{"compound": "α-Al2O3", "space_group": "R-3c", "system": "C on Al's site next to Ge on Al's site, charge +1, spin 1/2, about C3 symmetry", "method": "DD-PBE0 on HSE06 geometries", "total aluminum spin population [electrons]": 0.05, "total carbon spin population [electrons]": 0.69, "total germanium spin population [electrons]": 0.00, "total oxygen spin population [electrons]": 0.27}
{"compound": "nickel monosilicide", "space_group": "Pnma", "system": "As_Si–N_Ni pair with N off-center, MnP-type, supercell with 96 lattice sites, 3.14 Å apart after relaxation, sites 2.39 Å apart in the perfect lattice, no host neighbours in common, N next to 3 Si and 1 Ni atoms", "method": "DFT-r2SCAN", "remark": "not checked against measurements; may include binding to the vacancy beside N; the interaction reaches far, so further shells and periodic images may matter", "E_bind (> 0 attractive, < 0 repulsive) [eV]": 0.264}